First-principles data

β-Ga2O3 (C2/m) with Tl on 8.33% of the Ga sites (3.2×10²¹ cm⁻³), periodic array of neutral dopants, site beside 6 O, at the undoped r2SCAN lattice, site symmetry m, no spin-orbit coupling / TASK on r²SCAN geometries (remark: not checked against measurements) / mean energy of the Tl s level in the conduction band (above the valence band edge) 4.83 eV / bottom of the Tl s level in the conduction band (above the valence band edge) 4.01 eV / top of the Tl s level in the conduction band (above the valence band edge) 5.15 eV / filling of the Tl s level in the conduction band 0.0 % / share on Tl of the Tl s level in the conduction band 43 %